When HCOOH* → HCO* + OH* on PF3/Mo(110) (PF3 precoverage = 3.6 nm⁻²) (1.12 nm² cell) is calculated with optB88-vdW//rev-vdW-DF2 (remark: the same calculation in rev-vdW-DF2 missed its lab check on clean surfaces' barriers; any barrier to entering the layer is left out), the saddle-point energy with respect to the gaseous reactant is -1.64 eV.
When Ru(CH2CHCHCH2)(CO)3* → Ru(CH2CHCHCH2)(CO)2* + CO* on CH2CHCHCH2/Ru(0001) (CH2CHCHCH2 precoverage = 1.9 nm⁻²) (1.59 nm² cell) is calculated with r2SCAN+rVV10//rev-vdW-DF2 (remark: the same calculation in rev-vdW-DF2 missed its lab check on clean surfaces' barriers), the saddle-point energy with respect to the gaseous reactant is -3.96 eV and the transition-state energy relative to that on the clean surface, both referenced to the gas phase is 0.16 eV.